Calculated properties

Compound  Symmetry  System  Theory  Remark  Photon energy at which absorption reaches 1 per μm [eV]
MgSiF₆  R-3  gap: HSE06, wavelength: 157, thickness: 500  r²SCAN with independent particles and HSE06's gap, where absorption reaches 1 per μm  0.55 eV above the gap  10.96
Mg₃Si₄(BF₄)₆F₁₆  P-3  gap: G0W0, wavelength: 150, thickness: 500  r²SCAN with independent particles and G0W0's gap, where absorption reaches 1 per μm  0.33 eV above the gap  14.27
Al2VO4  I-42d  gap: HSE06, wavelength: 589, thickness: 500  r²SCAN with independent particles and HSE06's gap, where absorption reaches 1 per μm  0.96 eV above the gap  3.42
K2SnO3  Pnma  gap: HSE06, wavelength: 589, thickness: 500  r²SCAN with independent particles and HSE06's gap, where absorption reaches 1 per μm  -  4.12
Sr₂Bi₃RuO₁₂  C2  gap: HSE06, wavelength: 589, thickness: 500  r²SCAN with independent particles and HSE06's gap, where absorption reaches 1 per μm  -  2.35
Be₁₅Al₄O₂₁  Cm  gap: HSE06, wavelength: 150, thickness: 500  r²SCAN with independent particles and HSE06's gap, where absorption reaches 1 per μm  -  8.90
MgB₄O₇  P6₁22  gap: HSE06, wavelength: 150, thickness: 500  r²SCAN+rVV10 with independent particles and HSE06's gap, where absorption reaches 1 per μm  0.56 eV above the gap  9.77
HfI2Br  C2/m  gap: HSE06, wavelength: 589, thickness: 500  r²SCAN with independent particles and HSE06's gap, where absorption reaches 1 per μm  by direct transitions alone, 0.26 eV above the indirect gap  1.26
Rb₃PdO₂  P4₁2₁2  gap: HSE06, wavelength: 589, thickness: 500  r²SCAN with independent particles and HSE06's gap, where absorption reaches 1 per μm  by direct transitions alone, 0.14 eV above the indirect gap  1.83